Simulation summary

BaAlP2O8 (space group P-3m1) | HSE06 (remark: doubtful: it includes the strain energy of another functional's geometry) | E_form: -2.57 eV per atom